DFT results

compound  space group  case  functional  remark  result
α-quartz SiO2(10-10) with 7.6 vicinal silanols per nm², after replacing 7.6 OH per nm² by F  -  periodic surface cell, 1.31 nm² in area  r²SCAN+rVV10  from a provisional projection  ICOHP_avg,before of retained Si–O back bonds for surface Si that ends up bonded to 1 added F -9.04 eV; mean ICOHP of the intact Si–O back bonds after modification, for surface Si bonded to 1 added F -9.11 eV
In-Ga-Zn oxide (amorphous, 2:1:1 metal atomic ratio)  -  O atom (bonded to 2 In, 1 Ga and 1 Zn; 3.25 Å from the defect) at an O vacancy (charge 0; the missing O was bonded to 1 In, 2 Ga and 1 Zn; nearest metals Ga at 1.6 Å, Ga at 1.6 Å, In at 2.2 Å, Zn at 2.4 Å and In at 3.7 Å)  r2SCAN  such values missed their lab check; a learned potential made the glass  ¹⁷O quadrupolar coupling constant C_Q -1.94 MHz; EFG asymmetry parameter η 0.41
titania  I41/amd, No. 141  anatase structure, shear on the (011) plane along [100], all other stress components relaxed  PBEsol  -  τ_true at shear strain γ = 1.4% 0.83 GPa; τ_true at shear strain γ = 3.5% 2.04 GPa; τ_true at shear strain γ = 7% 4.08 GPa; τ_true at shear strain γ = 10.5% 6.09 GPa; τ_true at shear strain γ = 12.2% 6.96 GPa; τ_true at shear strain γ = 13.1% 7.30 GPa
normal spinel magnesium aluminum oxide  -  Bi(Mg) defect  HSE06  -  Bi–O nearest-neighbour bond length for charge 0 2.12 Å; bismuth displacement from the lattice site in the 0 charge state 0.32 Å; Bi–O nearest-neighbour bond length for charge -1 2.14 Å; bismuth displacement from the lattice site in the -1 charge state 0.45 Å